LiSr2H4 (No. 139) was studied in r²SCAN, where its atomic volume equals 14 Å^3/atom.